{"formula": "K2InGaS4 (potassium indium gallium sulfide)", "sg": "I-4, No. 82", "xc": "optB88-vdW", "lowest zone-centre optic mode frequency (negative when imaginary) [cm^-1]": 63.10}